DFT results

BSiGeP (space group Cc) | HSE06 | mean separation ⟨d⟩ between silicon and its 2 closest neighbors 2.015 Å | mean separation ⟨d⟩ between germanium and its 2 closest neighbors 2.079 Å